Simulation summary

Task: estimate the LDA result for BeZnSnGeP4 (space group Ama2) (remark: doubtful: it includes the strain energy of another functional's geometry).
Answer: enthalpy of formation -0.18 eV per atom

Q: What does r²SCAN give for AgHgAl2O4 (space group P-6m2) (on the lattice of AgAuAl2O4)?
A: The average nearest-neighbor distance ⟨d$_{NN}$⟩ is 1.962 angstrom and the mean distance between the mercury site and the 2 closest atoms is 2.270 angstrom.